Within HSE06, W on Ti's site in rutile TiO2 [P42/mnm] (charge +1, spin 1/2, about D2h symmetry, nucleus: Ti with 6 O at 1.94 to 2.00 Å, 3.6 Å from the atom with the most spin, mean of 4 alike) (remark: not checked against measurements) is found to have a quadrupole coupling constant eQV_zz/h for titanium-47 of -17.6 MHz and an EFG asymmetry (Vxx − Vyy)/Vzz of 0.21.